Computed values

According to r2SCAN+rVV10, the reaction [C6H6N]* + MoO2Cl2 → Cl* + [C6H6N]MoO2Cl at a full inhibitor layer of aniline (bound by aniline + OH* → C6H6N* + H2O; 3.9 per nm²), less one molecule per cell, on amorphous Ta2O5 surface bearing 4.7 OH groups per nm² (supercell area of 1.27 nm²) (remark: one patch of a glass that a learned potential made; the slab has a lower form) has a Bader partial charge on the reacting Ta atom in the transition-state structure of 2.92 e, a Bader partial charge on the reacting N atom in the transition-state structure of -1.32 e, a Bader partial charge on the reacting Mo atom in the transition-state structure of 2.48 e and a Bader partial charge on the reacting Cl atom in the transition-state structure of -0.57 e.